Simulation summary

amorphous-phase Ga$_{2}$O$_{3}$, O atom (bonded to 3 Ga; 3.99 Å from the defect) at an O vacancy (charge +2; the missing O was bonded to 3 Ga; nearest metals Ga at 1.9 Å, Ga at 2.1 Å, Ga at 2.4 Å, Ga at 3.5 Å and Ga at 3.5 Å); HSE06 on r2SCAN geometries (remark: such values missed their lab check; a learned potential made the glass); C_Q (e²qQ/h) of ¹⁷O 4.89 MHz
amorphous In-Zn oxide (In:Zn = 1:5), O atom (bonded to 4 Zn; 3.39 Å from the defect) at an O vacancy holding one H (charge +1; as H on metal; the missing O was bonded to 4 Zn; nearest metals Zn at 1.9 Å, Zn at 1.9 Å, Zn at 2.1 Å, Zn at 2.6 Å and Zn at 3.2 Å); LAK on r2SCAN geometries (remark: such values missed their lab check; a learned potential made the glass); C_Q (e²qQ/h) of ¹⁷O -2.31 MHz